[r2SCAN ΔSCF on r2SCAN+rVV10 geometries] OH-terminated amorphous HfO2 (6.7 OH nm⁻²), F atom (bonded to S; F-S 1.66 Å) of intact adsorbed SF4, adsorbed at an areal density of 0.84/nm² (remark: its lab check passed, but had no case like this; one small patch, and a learned potential made the glass): core-level F 1s binding energy (from the vacuum level of the adsorbate-free surface, calibrated to one measured line) = 691.59 eV